triclinic BiMnVO5 in P-1, no. 2, neutral O vacancy (Vac_O), site 2i at 0.26 1.0 0.05, O-rich by r²SCAN+U → E_f 4.0 eV
Pd7Ga3 in C2/m, neutral Pd vacancy, site 4i at 0.21 0 0.64, Pd-rich by DFT (r2SCAN) → E_f 1.3 eV
monoclinic Sr2P2Se6 in P2_1/c, no. 14, neutral P vacancy (V_P), P-rich by r²SCAN+rVV10 → E_f 2.8 eV
orthorhombic triiron boride in Pnma, no. 62, neutral Fe vacancy (V_Fe), site 8d at 0.18 0.06 0.65, Fe-rich by DFT (r2SCAN) → E_f 1.9 eV